delafossite InAgO<sub>2</sub> (temperature: 300) was studied in PET-MAD, anharmonic (SCPH), static frequency at 300 K, on a structure that the potential relaxed and DFT didn't, where its static frequency of the lowest Γ-point optical phonon at 300 K from SCPH with a machine-learned potential equals 72 cm-1. Within PET-MAD, anharmonic (SCPH), static frequency at 300 K, on a structure that the potential relaxed and DFT didn't, AlB2-type Al<sub>2</sub>Th (temperature: 300) is found to have a static frequency of the lowest Γ-point optical phonon at 300 K from SCPH with a machine-learned potential of 186 cm-1. Within PET-OMAD, anharmonic (SCPH), static frequency at 300 K (on a structure that the potential relaxed and DFT didn't), tetragonal KF<sub>3</sub> [I4/mcm] (temperature: 300) is found to have a static frequency of the lowest Γ-point optical phonon at 300 K from SCPH with a machine-learned potential of 58 cm-1. Within PET-OMAD, anharmonic (SCPH), static frequency at 300 K (on a structure that the potential relaxed and DFT didn't), cubic BiNa<sub>3</sub> [Fm-3m] (temperature: 300) is found to have a static frequency of the lowest Γ-point optical phonon at 300 K from SCPH with a machine-learned potential of 74 cm-1. Within PET-OMAD, anharmonic (SCPH), static frequency at 300 K (on a structure that the potential relaxed and DFT didn't), hexagonal SnNaSb [P6<sub>3</sub>mc] (temperature: 300) is found to have a static frequency of the lowest Γ-point optical phonon at 300 K from SCPH with a machine-learned potential of 14 cm-1. orthorhombic CsI [Cmcm] (temperature: 300) was studied in PET-OMAD, anharmonic (SCPH), static frequency at 300 K (on a structure that the potential relaxed and DFT didn't), where its static frequency of the lowest Γ-point optical phonon at 300 K from SCPH with a machine-learned potential equals 17 cm-1. tetragonal MgLaGeH [P4/nmm] (temperature: 300) was studied in PET-OMat, anharmonic (SCPH), static frequency at 300 K, on a structure that the potential relaxed and DFT didn't, where its static frequency of the lowest Γ-point optical phonon at 300 K from SCPH with a machine-learned potential equals 95 cm-1. chalcopyrite SnZnAs<sub>2</sub> (temperature: 300) was studied in PET-MAD, anharmonic (SCPH), static frequency at 300 K, on a structure that the potential relaxed and DFT didn't, where its static frequency of the lowest Γ-point optical phonon at 300 K from SCPH with a machine-learned potential equals 70 cm-1. Within PET-OMAD, anharmonic (SCPH), static frequency at 300 K, on a structure that the potential relaxed and DFT didn't, cubic Si [Fd-3m] (temperature: 300) is found to have a static frequency of the lowest Γ-point optical phonon at 300 K from SCPH with a machine-learned potential of 493 cm-1. Within PET-OMat, anharmonic (SCPH), static frequency at 300 K, on a structure that the potential relaxed and DFT didn't, hexagonal Cu<sub>2</sub>Pr<sub>3</sub>AgCl<sub>12</sub> [P-6] (temperature: 300) is found to have a static frequency of the lowest Γ-point optical phonon at 300 K from SCPH with a machine-learned potential of 34 cm-1. rhombohedral CaKBr<sub>3</sub> [R-3c] (temperature: 300) was studied in PET-OMAD, anharmonic (SCPH), static frequency at 300 K (on a structure that the potential relaxed and DFT didn't), where its static frequency of the lowest Γ-point optical phonon at 300 K from SCPH with a machine-learned potential equals -3 cm-1. Within PET-OMAD, anharmonic (SCPH), static frequency at 300 K (on a structure that the potential relaxed and DFT didn't), rhombohedral Sn<sub>3</sub>AgSbTe<sub>5</sub> [R3m] (temperature: 300) is found to have a static frequency of the lowest Γ-point optical phonon at 300 K from SCPH with a machine-learned potential of 34 cm-1.